ordered Ge$_{0.2}$Si$_{0.8}$ (C2/m, No. 12), uniaxial strain ∥ [010]: +2%; PBE; lattice parameter a: 12.91 Å; unit cell dimension b: 3.986 Å; lattice constant c: 9.523 Å; mass density: 2.890 g/cm³; average distance from each atom to its closest neighbor: 2.378 Å; shortest center-to-vertex distance in the Si coordination polyhedron: 2.367 Å
ordered Ga$_{0.125}$Al$_{0.875}$As (P$\bar{4}$m2, No. 115), under biaxial strain of +2% in the (001) plane; r2SCAN; lattice parameter a: 8.194 Å; lattice constant c: 5.562 Å; mass density: 3.816 g/cm³; average distance from each atom to its closest neighbor: 2.474 Å; shortest center-to-vertex distance in the Al coordination polyhedron: 2.473 Å; longest Al–X distance (X = first-shell neighbor): 2.477 Å